{"compound": "orthorhombic cesium tin fluoride (CsSnF3)", "space_group": "Cmcm", "method": "r2SCAN+rVV10", "density [g/cm³]": 4.50, "energy above competing phases [meV/atom]": 34, "cohesive energy [eV/atom]": 4.11}
{"compound": "Ra3Ba", "space_group": "Pm-3m", "method": "r²SCAN", "density [g/cm³]": 4.67, "energy above competing phases [meV/atom]": 26, "cohesive energy [eV/atom]": 1.58, "states at Fermi level [per eV per atom]": 0.88}
{"compound": "orthorhombic Rb3Ge2I2Br5", "space_group": "Fmm2", "method": "r2SCAN+rVV10", "density [g/cm³]": 4.03, "cohesive energy [eV/atom]": 2.98}
{"compound": "rhombohedral silver chromium disulfide (AgCrS2)", "space_group": "R3m", "method": "r2SCAN+rVV10", "density [g/cm³]": 5.15, "energy above competing phases [meV/atom]": -30, "cohesive energy [eV/atom]": 4.00}
{"compound": "tetragonal CaGaN", "space_group": "P4/nmm", "method": "r2SCAN+rVV10", "density [g/cm³]": 4.37, "energy above competing phases [meV/atom]": -9, "cohesive energy [eV/atom]": 4.25, "states at Fermi level [per eV per atom]": 0.14, "experiment": "CaGaN (phase not stated): density = 4.29 g/cm³ (tetragonal)"}
{"compound": "orthorhombic TlPb3S4", "space_group": "Cmmm", "method": "r²SCAN", "density [g/cm³]": 7.56, "energy above competing phases [meV/atom]": 33, "cohesive energy [eV/atom]": 3.34, "states at Fermi level [per eV per atom]": 0.36}
{"compound": "CsRb2Li3Sb2", "space_group": "R-3m", "method": "r²SCAN", "density [g/cm³]": 3.16, "energy above competing phases [meV/atom]": 27, "cohesive energy [eV/atom]": 2.13}
{"compound": "Nb2OsH2", "space_group": "I4/mmm", "method": "r²SCAN", "density [g/cm³]": 11.72, "energy above competing phases [meV/atom]": 111, "cohesive energy [eV/atom]": 5.30, "states at Fermi level [per eV per atom]": 0.61}
{"compound": "trigonal Y3GePo2", "space_group": "P-3m1", "method": "r2SCAN+rVV10", "density [g/cm³]": 7.11, "energy above competing phases [meV/atom]": 16, "cohesive energy [eV/atom]": 4.91, "states at Fermi level [per eV per atom]": 0.35}
{"compound": "triclinic magnesium chlorite (Mg(ClO2)2)", "space_group": "P-1", "method": "r²SCAN", "density [g/cm³]": 2.70, "energy above competing phases [meV/atom]": 249, "cohesive energy [eV/atom]": 2.93}
{"compound": "cubic Sc3CSb", "space_group": "Pm-3m", "method": "r²SCAN", "density [g/cm³]": 4.85, "energy above competing phases [meV/atom]": -13, "cohesive energy [eV/atom]": 5.34, "states at Fermi level [per eV per atom]": 0.59}
{"compound": "tetragonal RhTaO4", "space_group": "I41md", "method": "r²SCAN", "density [g/cm³]": 8.58, "cohesive energy [eV/atom]": 6.31}
{"compound": "orthorhombic LuCuS2", "space_group": "Pnma", "method": "r²SCAN", "density [g/cm³]": 6.38, "energy above competing phases [meV/atom]": -16, "cohesive energy [eV/atom]": 5.09}
{"compound": "rhombohedral rubidium hydrogen selenide (RbHSe)", "space_group": "R3m", "method": "r2SCAN+rVV10", "density [g/cm³]": 3.25, "cohesive energy [eV/atom]": 2.78}
{"compound": "LuOs2Si2", "space_group": "I4/mmm", "method": "r²SCAN", "density [g/cm³]": 12.48, "energy above competing phases [meV/atom]": -92, "cohesive energy [eV/atom]": 6.72, "states at Fermi level [per eV per atom]": 0.54}
{"compound": "trigonal SrZn2As2", "space_group": "P-3m1", "method": "r2SCAN+rVV10", "density [g/cm³]": 5.54, "energy above competing phases [meV/atom]": -91, "cohesive energy [eV/atom]": 3.10}
{"compound": "tetragonal yttrium dicarbide", "method": "r²SCAN", "density [g/cm³]": 4.49, "energy above competing phases [meV/atom]": 56, "cohesive energy [eV/atom]": 6.81, "states at Fermi level [per eV per atom]": 0.25, "experiment": "density = 4.528 g/cm³ (CaC2 type), cohesive energy = 6.81 eV per atom (tetragonal, atomization energy from thermochemical data at 298 K)"}
{"compound": "tetragonal CsLiZnS2", "space_group": "I-4m2", "method": "r2SCAN+rVV10", "density [g/cm³]": 3.96, "energy above competing phases [meV/atom]": -46, "cohesive energy [eV/atom]": 3.40}
{"compound": "rhombohedral copper monosulfide (CuS)", "space_group": "R-3m", "method": "r2SCAN+rVV10", "density [g/cm³]": 4.66, "energy above competing phases [meV/atom]": 19, "cohesive energy [eV/atom]": 3.88, "states at Fermi level [per eV per atom]": 0.36, "experiment": "CuS (P63/mmc): cohesive energy = 670.2 kJ/mol, or 3.473 eV per atom (standard enthalpy of atomisation at 298 K); CuS (hexagonal, P63/mmc): density = 4.6 g/cm³ (298 K)"}
{"compound": "MgZr2CF4", "space_group": "P-3m1", "method": "GGA-PBEsol", "density [g/cm³]": 4.48, "states at Fermi level [per eV per atom]": 0.16}
{"compound": "orthorhombic CsIO2F2", "space_group": "Cmcm", "method": "r2SCAN+rVV10", "density [g/cm³]": 3.88, "energy above competing phases [meV/atom]": 61, "cohesive energy [eV/atom]": 3.16}
{"compound": "hexagonal In2ZrSi3O9", "space_group": "P63/m", "method": "r²SCAN", "density [g/cm³]": 4.22, "energy above competing phases [meV/atom]": 85, "cohesive energy [eV/atom]": 6.04}
{"compound": "orthorhombic LiTh2N3", "space_group": "Immm", "method": "r2SCAN+rVV10", "density [g/cm³]": 9.86, "energy above competing phases [meV/atom]": 63, "cohesive energy [eV/atom]": 6.38}
{"compound": "cubic KSrIrH6", "space_group": "F-43m", "method": "r²SCAN", "density [g/cm³]": 4.65, "energy above competing phases [meV/atom]": -40, "cohesive energy [eV/atom]": 3.28}
{"compound": "orthorhombic MgZnTiO4", "space_group": "Imma", "method": "r²SCAN", "density [g/cm³]": 4.50, "cohesive energy [eV/atom]": 5.52}
{"compound": "orthorhombic GaPH2Br2", "space_group": "C2221", "method": "r²SCAN", "density [g/cm³]": 2.97, "cohesive energy [eV/atom]": 2.79}
{"compound": "rhombohedral GaCrF6", "space_group": "R-3", "method": "r2SCAN+U", "density [g/cm³]": 4.21, "energy above competing phases [meV/atom]": 1}
{"compound": "GaSF", "space_group": "P-6m2", "method": "GGA-PBE", "density [g/cm³]": 3.60, "energy above competing phases [meV/atom]": 205, "cohesive energy [eV/atom]": 3.60}
{"compound": "Y2Sc3Pt2", "space_group": "C2/c", "method": "r²SCAN", "density [g/cm³]": 7.01, "energy above competing phases [meV/atom]": 55, "cohesive energy [eV/atom]": 5.38, "states at Fermi level [per eV per atom]": 1.17}
{"compound": "cubic PtIn2", "space_group": "Fm-3m", "method": "r2SCAN+rVV10", "density [g/cm³]": 10.89, "energy above competing phases [meV/atom]": -39, "cohesive energy [eV/atom]": 4.39, "states at Fermi level [per eV per atom]": 0.36, "experiment": "density = 10.94 g/cm³ (damiaoite, given as specific gravity)"}
{"compound": "rhombohedral Sc2BiSb", "space_group": "R-3m", "method": "r²SCAN", "density [g/cm³]": 6.65, "energy above competing phases [meV/atom]": 9, "cohesive energy [eV/atom]": 4.20, "states at Fermi level [per eV per atom]": 0.15}
{"compound": "orthorhombic ScZrSi3", "space_group": "Pmmn", "method": "r²SCAN", "density [g/cm³]": 4.24, "cohesive energy [eV/atom]": 5.47, "states at Fermi level [per eV per atom]": 0.447}